Computed values

PBEsol run on Hf-substituted wurtzite AlN (cation-site fraction 6.25%) with compensating cation vacancies (cation-site fraction 2.08%), (0001) thin film, in-plane biaxial strain +3%, one Al44Hf3N48 quasirandom supercell, homogeneous ferroelectric switching along the path through the planar h-BN-like configuration (remark: not checked against measurements) finished: ΔE_sw (switching barrier) = 133.8 meV per formula unit, total energy change on polarization reversal with the dopant configuration frozen = 1.2 meV per formula unit, ½ΔP on switching, c-axis component = 111.0 μC/cm²
r²SCAN run on cation–anion codoped Pca2₁ ZrO2 (Al on 3.12% of cation sites, Cl on 1.56% of anion sites), fully relaxed, one Zr31AlO63Cl SQS, lowest unconstrained polarization switching pathway found for 32 f.u. (remark: not checked against measurements) finished: ΔE_sw (switching barrier) = 32.1 meV per formula unit
HSE06 on r2SCAN+rVV10 geometries run on polar Pca2₁ phase of Hf0.5Zr0.5O2 with 6.25 cat.% Sr and compensating vacancies on 3.12% of O sites, (001) layer under equibiaxial strain of 0%, one Hf15Zr15Sr2O62 special quasi-random cell, domain-wall-free switching through Pbcm with oxygen displaced across the cation layers (remark: not checked against measurements) finished: ΔE_sw (switching barrier) = 155.7 meV per formula unit
LDA run on (Ca, Si)-codoped w-AlN with Ca on 16.7% and Si on 16.7% of cation sites, (0001) thin film, in-plane biaxial strain +2%, one Al32Ca8Si8N48 quasirandom supercell, homogeneous ferroelectric switching along the path through the planar h-BN-like configuration (remark: not checked against measurements) finished: ΔE_sw (switching barrier) = 319.6 meV per formula unit, total energy change on polarization reversal with the dopant configuration frozen = -6.6 meV per formula unit, ½ΔP on switching, c-axis component = 119.1 μC/cm²
PBEsol run on wurtzite-type AlN with yttrium on 16.7% of the cation sites, segregated to every second (0001) plane, unstressed, Al40Y8N48 simulation cell, collective (uniform) polarization switching through a layered hexagonal intermediate structure (remark: not checked against measurements) finished: ΔE_sw (switching barrier) = 214.1 meV per formula unit, total energy change on polarization reversal with the dopant configuration frozen = -0.1 meV per formula unit
HSE06 on r2SCAN+rVV10 geometries run on Ti/C co-substituted wurtzite Al0.67Sc0.33N (8.33% of cation sites Ti, 8.33% of anion sites C), fully relaxed, one Al28Sc16Ti4C4N44 SQS, lowest unconstrained polarization switching pathway found for 48 f.u. (remark: not checked against measurements) finished: ΔE_sw (switching barrier) = 57.1 meV per formula unit
PBEsol run on (Mg, Si)-codoped w-AlN with Mg on 8.33% and Si on 8.33% of cation sites, (0001) film under +2% biaxial strain, one quasirandom Al40Mg4Si4N48 supercell, lowest of the unconstrained polarization-reversal paths found, 48 f.u. reversed (remark: not checked against measurements) finished: ΔE_sw (switching barrier) = 74.0 meV per formula unit
r2SCAN+rVV10 run on (Ca, Si)-codoped w-Al0.67Sc0.33N with Ca on 8.33% and Si on 8.33% of cation sites, fully relaxed, one Al24Sc16Si4Ca4N48 SQS, lowest unconstrained polarization switching pathway found for 48 f.u. (remark: not checked against measurements) finished: ΔE_sw (switching barrier) = 59.4 meV per formula unit
LDA run on polar orthorhombic (Pca21) ZrO2 with Sr on 6.25% of the cation sites and compensating vacancies on 3.12% of the O sites, (001) film at 0% biaxial strain, one quasi-random Zr30Sr2O62 cell, lowest unconstrained path found for polarization reversal in 32 formula units (remark: not checked against measurements) finished: ΔE_sw (switching barrier) = 24.5 meV per formula unit
HSE06 on r2SCAN+rVV10 geometries run on polar orthorhombic (Pca21) Hf0.5Zr0.5O2 with Sc on 3.12% of the cation sites and F on 1.56% of the anion sites, stress-free, one quasi-random Zr16Hf15ScO63F cell, uniform polarization reversal with oxygen crossing the cation planes, through Pbcm (remark: not checked against measurements) finished: ΔE_sw (switching barrier) = 175.1 meV per formula unit
PBEsol run on wurtzite AlN with Mg on 12.5% of the cation sites and W on 4.17% of the cation sites, stress-free, one quasi-random Al40Mg6W2N48 cell, lowest unconstrained path found for polarization reversal in 48 formula units (remark: not checked against measurements) finished: ΔE_sw (switching barrier) = 72.0 meV per formula unit
PBEsol run on polar orthorhombic HfO2 (space group Pca2_1) with 6.25% of the cations replaced by La and 6.25% by Nb, (001) layer under equibiaxial strain of +2%, one Hf28La2Nb2O64 special quasi-random cell, domain-wall-free switching through Pbcm with oxygen displaced across the cation layers (remark: not checked against measurements) finished: ΔE_sw (switching barrier) = 163.1 meV per formula unit, total energy change on polarization reversal with the dopant configuration frozen = 1.4 meV per formula unit, ½ΔP on switching, c-axis component = 72.2 μC/cm²
r2SCAN+rVV10 run on polar orthorhombic (Pca21) HfO2 with Ba on 6.25% of the cation sites and Mo on 6.25% of the cation sites, stress-free, one quasi-random Hf28Ba2Mo2O64 cell, uniform polarization reversal with the polar and spacer layers swapping roles (remark: not checked against measurements) finished: ΔE_sw (switching barrier) = 23.2 meV per formula unit, total energy change on polarization reversal with the dopant configuration frozen = -9.8 meV per formula unit, ½ΔP on switching, c-axis component = 50.6 μC/cm²
LDA run on Zr-substituted wurtzite AlN (cation-site fraction 6.25%) with compensating cation vacancies (cation-site fraction 2.08%), (0001) film under 0% biaxial strain, one quasirandom Al44Zr3N48 supercell, lowest of the unconstrained polarization-reversal paths found, 48 f.u. reversed (remark: not checked against measurements) finished: ΔE_sw (switching barrier) = 81.2 meV per formula unit
r2SCAN+rVV10 run on cation–anion codoped Pca2₁ Hf0.5Zr0.5O2 (Y on 12.5% of cation sites, F on 6.25% of anion sites), fully relaxed, one Hf14Zr14Y4O60F4 SQS, lowest unconstrained polarization switching pathway found for 32 f.u. (remark: not checked against measurements) finished: ΔE_sw (switching barrier) = 40.8 meV per formula unit
HSE06 on r2SCAN+rVV10 geometries run on polar Pca2₁ phase of HfO2 with 6.25 cat.% Nd and compensating vacancies on 1.56% of O sites, (111) epitaxial film, biaxial strain of +2%, alloy modelled by one Hf30Nd2O63 SQS, spatially uniform switching via a tetragonal structure (remark: not checked against measurements; the tetragonal structure is no minimum here, so the path may pass by others) finished: ΔE_sw (switching barrier) = 59.0 meV per formula unit
HSE06 on r2SCAN+rVV10 geometries run on polar Pca2₁ phase of Hf0.5Zr0.5O2 with 3.12 cat.% Zn and compensating vacancies on 1.56% of O sites, (001) epitaxial film, biaxial strain of 0%, alloy modelled by one Zr16Hf15ZnO63 SQS, spatially uniform switching via a tetragonal structure (remark: not checked against measurements) finished: ΔE_sw (switching barrier) = 45.6 meV per formula unit
r2SCAN+rVV10 run on Ti-doped polar orthorhombic Hf0.5Zr0.5O2 (Pca2₁) with Ti on 12.5% of cation sites, (001) layer under equibiaxial strain of 0%, one Hf14Zr14Ti4O64 special quasi-random cell, domain-wall-free switching through Pbcm with oxygen displaced across the cation layers (remark: not checked against measurements) finished: ΔE_sw (switching barrier) = 122.4 meV per formula unit, total energy change on polarization reversal with the dopant configuration frozen = 1.0 meV per formula unit, ½ΔP on switching, c-axis component = 70.0 μC/cm²
r2SCAN+rVV10 run on (Sr, Ti)-codoped w-AlN with Sr on 4.17% and Ti on 4.17% of cation sites, cell relaxed to zero stress, single Al44Sr2Ti2N48 SQS, all units switched together via the layered hexagonal phase (remark: not checked against measurements) finished: ΔE_sw (switching barrier) = 239.9 meV per formula unit, total energy change on polarization reversal with the dopant configuration frozen = 8.7 meV per formula unit, ½ΔP on switching, c-axis component = 130.6 μC/cm²
LDA run on (In, Gd)-codoped w-AlN with In on 4.17% and Gd on 4.17% of cation sites, cell relaxed to zero stress, single Al44In2Gd2N48 SQS, all units switched together via the layered hexagonal phase (remark: not checked against measurements) finished: ΔE_sw (switching barrier) = 212.5 meV per formula unit, total energy change on polarization reversal with the dopant configuration frozen = 2.1 meV per formula unit, ½ΔP on switching, c-axis component = 131.1 μC/cm²
PBEsol run on (B, Lu)-codoped w-AlN with B on 16.7% and Lu on 16.7% of cation sites, cell relaxed to zero stress, single Al32B8Lu8N48 SQS, all units switched together via the layered hexagonal phase (remark: not checked against measurements) finished: ΔE_sw (switching barrier) = 237.5 meV per formula unit, total energy change on polarization reversal with the dopant configuration frozen = -17.2 meV per formula unit, ½ΔP on switching, c-axis component = 122.4 μC/cm²
LDA run on polar Pca2₁ phase of Hf0.5Zr0.5O2 with 3.12 cat.% Mg and compensating vacancies on 1.56% of O sites, uniform switching with polar-spacer interchange, (001) film, ε_biax = +1%, one quasirandom Zr16Hf15MgO63 cell (remark: not checked against measurements) finished: ΔE_sw (switching barrier) = 41.0 meV per formula unit, total energy change on polarization reversal with the dopant configuration frozen = 16.6 meV per formula unit, ½ΔP on switching, c-axis component = 50.1 μC/cm²
r2SCAN+rVV10 run on (Ca, Zr)-codoped w-GaN with Ca on 16.7% and Zr on 16.7% of cation sites, (0001) film under +2% biaxial strain, one quasirandom Ga32Ca8Zr8N48 supercell, lowest of the unconstrained polarization-reversal paths found, 48 f.u. reversed (remark: not checked against measurements) finished: ΔE_sw (switching barrier) = 71.2 meV per formula unit
r²SCAN run on polar Pca2₁ phase of Hf0.25Zr0.75O2 with 6.25 cat.% Al and compensating vacancies on 1.56% of O sites, zero stress, single Zr23Hf7Al2O63 SQS, homogeneous polarization switching via Pbcm, O ions crossing the cation planes (remark: not checked against measurements) finished: ΔE_sw (switching barrier) = 146.3 meV per formula unit, total energy change on polarization reversal with the dopant configuration frozen = 13.3 meV per formula unit, ½ΔP on switching, c-axis component = 75.1 μC/cm²